{"formula": "MoY₂O₆", "sg": "C2/c, #15", "xc": "HSE", "theoretical minimum direct band gap [eV]": 3.44, "theoretical electronic band gap Eg with SOC included [eV]": 3.42}
{"formula": "Fe₄SmLa₃O₁₂", "sg": "Pm, #6", "xc": "r²SCAN+U", "remark": "4f levels left out", "theoretical minimum direct band gap [eV]": 2.69, "theoretical electronic band gap Eg with SOC included [eV]": 2.67}
{"formula": "CrMgNa₂F₇", "sg": "Imma, #74", "xc": "r²SCAN+U", "theoretical minimum direct band gap [eV]": 4.18}
{"formula": "SnCaSe₂", "sg": "R3̄m, #166", "xc": "HSE", "theoretical minimum direct band gap [eV]": 1.45, "theoretical electronic band gap Eg with SOC included [eV]": 1.39}
{"formula": "defect chalcopyrite cadmium gallium telluride", "xc": "HSE", "theoretical minimum direct band gap [eV]": 2.00, "theoretical electronic band gap Eg with SOC included [eV]": 1.69}
{"formula": "Bi₂PbPo₂S₂", "sg": "R3̄m, #166", "xc": "HSE", "theoretical minimum direct band gap [eV]": 0.52, "theoretical electronic band gap Eg with SOC included [eV]": 0.08}
{"formula": "Mg2Ti3O8", "sg": "P63mc", "xc": "HSE", "theoretical minimum direct band gap [eV]": 4.57, "D_calc [g/cm3]": 3.77, "E_hull (compound itself excluded from the hull) [meV/atom]": 48}
{"formula": "Ru₂Sr₃O₉", "sg": "P1̄, #2", "xc": "HSE", "theoretical minimum direct band gap [eV]": 1.80}